* outward S diffusion at Ta(110), 1.6 S atoms/nm², from its most stable site 2.15 to 4.3 Å deep to that up to 2.15 Å deep: rev-vdW-DF2 (remark: not checked against measurements; the saddle leads to a state with a displaced host atom) overall barrier (without zero-point energy) 1.65 eV, zero-point correction to the barrier -0.02 eV, rate prefactor (300 °C) 7.4e+12 s⁻¹
* outward H diffusion at Cu(100), the most weakly bound atom of an adsorbed layer of 15.4 H atoms/nm² (9 per cell), with the others left on the surface, from its most stable site up to 2.15 Å deep to that on the surface: BEEF-vdW on rescaled rev-vdW-DF2 geometries (remark: not checked against measurements; a host atom moved far off its site; metastable, as a structure with another adatom moved lies lower; the saddle leads to a state with another adatom moved) overall barrier (without zero-point energy) 0.41 eV